According to HSE06, a substitutional Nb impurity at the Ti site (NbTi) (site 2 of 2) in Ba2LaTi3O9 (barium lanthanum titanium oxide) (P2/m) (1 out of 6) has an average DOS within approximately ±0.4 eV of the Fermi level of 0.208 states/eV per atom. According to BEEF-vdW, the Sc-Ir-Pt compound Sc5IrPt4 (P4/mmm) has an average DOS within approximately ±0.4 eV of the Fermi level of 0.645 states/eV per atom. At the SG4 level, Sc3Te2Se2 (P-1) shows an average DOS within approximately ±0.4 eV of the Fermi level of 0.364 states/eV per atom. According to PBEsol, a neutral Rh-site vacancy (VRh) in Hf2TiRh2NiAl3 (Amm2) (27-atom supercell) has an average DOS within approximately ±0.4 eV of the Fermi level of 0.613 states/eV per atom. At the HSE06 level, a substitutional Be impurity at the Pt site (BePt) in PtN2 (platinum nitride) (Pa-3) (1 out of 8) (remark: doubtful: it includes the strain energy of another functional's geometry) shows a ΔE_sub of 1.37 eV. According to PBEsol, In3P2As (I-4m2) has a volume per atom of 26.3 Å³ per atom. At the DD-r2SCANH level, Mg substituting for Al (site 2 of 3) in InAl6N7 (Imm2) (16.7% Mg) shows a calculated widest band gap in the vicinity of the Fermi level of 2.707 eV and a calculated energy separation between the highest filled and lowest empty states of 0.000 eV. At the PBEsol level, a (010) film of CaMg2Cu2 (about 9 Å thick (on the ordered crystal's own axes)) shows a vacuum work function of 3.37 eV. According to HSE06, a (11-20) slab of CaPuO4 (calcium plutonium oxide) (R-3m) (3.8 Å thick layer) has a total magnetic moment per atom of 0.33 μB/atom. According to r2SCAN, a substitutional Si impurity at the Ge site (SiGe) in ScZn2Ge (scandium zinc germanide) (P4/mmm) (1 out of 8) has an average DOS within approximately ±0.4 eV of the Fermi level of 0.279 states/eV per atom. At the r2SCAN+rVV10 level, a neutral Al-on-Rh antisite in Ru2RhCoAl4 (R-3m) (32-atom cell) shows an average DOS within approximately ±0.4 eV of the Fermi level of 0.293 states/eV per atom. According to HSE06, a (101) slab of Mn-Al compound MnAl (P4/mmm) (12.8 Å thick layer) has a total magnetic moment per atom of 1.72 μB/atom.